According to r2SCAN meta-GGA, La$_3$Ba$_4$Ge$_{13}$ [Cmcm] has an average volume per atom of 27 A^3/atom.